Simulation summary

crystal, functional, remark, result
CoSi on Ga2AsSb(001), r2SCAN with HSE06 band edges, this method failed a lab check: a barrier's change between two contacts on one III–V crystal; this method failed a lab check: a barrier's change between two nitrides or other such compounds on Si or Ge, electron barrier height 0.0948 eV; hole barrier height 0.317 eV
D8m V5Si3(110)/hexagonal PbI2(0001) [4H polytype], r2SCAN+rVV10 with HSE06 band edges, this method failed a lab check: a barrier's change between two metals on one substrate, electron barrier height 0.0428 eV; hole barrier height 2.16 eV
fcc Pd(100)/cubic La2O3(110), r2SCAN+rVV10 with HSE06 band edges, this method failed a lab check: a barrier's change between two metals on one substrate, electron barrier height 2.50 eV; hole barrier height 2.41 eV
In(101) in contact with YF3(010), r2SCAN+rVV10 with HSE06 band edges, -, electron barrier height 3.52 eV